DFT results

| Compound | Symmetry | System | Theory | Result |
|---|---|---|---|---|
| ordered Al$_{0.75}$In$_{0.25}$P | Amm2 | +2.25% uniaxial strain along [100], other dimensions held | DFT-PBE | mean distance to the nearest neighbour 2.413 Å; shortest distance from P to its first shell of neighbours 2.371 Å; longest distance from P to its first shell of neighbours 2.550 Å |
| Nb2CN | P4/mmm | +0.75% shear strain between [110] and [001] | DFT-PBEsol | mean distance to the nearest neighbour 2.206 Å; shortest distance from N to its first shell of neighbours 2.206 Å; longest distance from N to its first shell of neighbours 2.207 Å |
| BeIn2SiC2 | P-6m2 | on the lattice of BeAg2SiC2 | rev-vdW-DF2 | mean distance to the nearest neighbour 2.065 Å; mean distance from the In site to its 6 nearest neighbours 2.624 Å |
| Mo1 Re1 Te4 | - | freestanding sheet | DFT-PBE | mean distance to the nearest neighbour 2.701 Å; height between the outermost atoms 4.030 Å; lattice constant a 3.406 Å; lattice constant b 6.263 Å; mean distance from the Te site to its 3 nearest neighbours 2.745 Å |
| Ca2 O6 Ti1 Zr1 | P4/mmm | on the lattice of Sr2ZrTiO6 | DFT-PBE | mean distance to the nearest neighbour 2.146 Å; mean distance from the Ca site to its 12 nearest neighbours 2.878 Å |
| InCr3O4Cl4 | - | sheet, -0.75% biaxial strain in its plane | DFT-PBEsol | mean distance to the nearest neighbour 2.101 Å; height between the outermost atoms 5.231 Å; shortest distance from Cr to its first shell of neighbours 1.941 Å; longest distance from Cr to its first shell of neighbours 2.040 Å |
| Al1 As6 In5 | Cm | on the lattice of In5AlSb6 | DFT (r2SCAN) | mean distance to the nearest neighbour 2.767 Å; mean distance from the As site to its 4 nearest neighbours 2.812 Å |
| Pt3 S3 Se1 Te2 | - | freestanding sheet, -1% biaxial strain in its plane | DFT-PBE | mean distance to the nearest neighbour 2.497 Å; height between the outermost atoms 2.706 Å; shortest distance from S to its first shell of neighbours 2.456 Å; longest distance from S to its first shell of neighbours 2.469 Å |
| Fe1 Ga1 O6 Sb2 | R3 | -4.5% biaxial strain in the (0001) plane, other dimensions held | DFT-PBE | mean distance to the nearest neighbour 1.947 Å; shortest distance from O to its first shell of neighbours 1.906 Å; longest distance from O to its first shell of neighbours 2.184 Å |
| HfSeTe | - | sheet, +3% biaxial strain in its plane | DFT-PBEsol | mean distance to the nearest neighbour 2.741 Å; height between the outermost atoms 3.228 Å; shortest distance from Te to its first shell of neighbours 2.893 Å; longest distance from Te to its first shell of neighbours 2.893 Å |
| Al2 Ga1 P3 | I-4m2 | +2% biaxial strain in the (100) plane, other dimensions held | DFT-PBEsol | mean distance to the nearest neighbour 2.389 Å; shortest distance from Al to its first shell of neighbours 2.388 Å; longest distance from Al to its first shell of neighbours 2.406 Å |
| Cd1 Hg1 S8 Zn6 | P3m1 | +6.75% shear strain between [11-20] and [1-100] | DFT-PBEsol | mean distance to the nearest neighbour 2.349 Å; shortest distance from Cd to its first shell of neighbours 2.469 Å; longest distance from Cd to its first shell of neighbours 2.493 Å |
| Ga2AlAs3 | Imm2 | - | DFT-PBEsol | mean distance to the nearest neighbour 2.452 Å; lattice constant a 4.013 Å; lattice constant b 12.03 Å; lattice constant c 5.661 Å; mean distance from the As site to its 4 nearest neighbours 2.455 Å |
| ordered W$_{0.5}$Mo$_{0.5}$Al$_5$ | P312 | +3.38% shear strain between [11-20] and [1-100] | DFT-PBEsol | mean distance to the nearest neighbour 2.733 Å; shortest distance from Al to its first shell of neighbours 2.725 Å; longest distance from Al to its first shell of neighbours 2.913 Å |
| Al7 Co2 Cu3 Ru2 | P4mm | +2.4% biaxial strain in the (001) plane, other dimensions held | DFT-PBE | mean distance to the nearest neighbour 2.577 Å; shortest distance from Ru to its first shell of neighbours 2.544 Å; longest distance from Ru to its first shell of neighbours 3.039 Å |
| In4 O4 S1 Se1 | Pmmm | +2% biaxial strain in the (001) plane, other dimensions held | DFT-PBEsol | mean distance to the nearest neighbour 2.295 Å; shortest distance from In to its first shell of neighbours 2.195 Å; longest distance from In to its first shell of neighbours 2.241 Å |